Calculated properties

## TlPdY in P-62m
r²SCAN results
R(450 nm): 48 %
R(550 nm): 53 %
R(633 nm): 50 %
R(650 nm): 49 %

## BiNaCs in P-1
HSE06 results
theoretical energy gap: 0.48 eV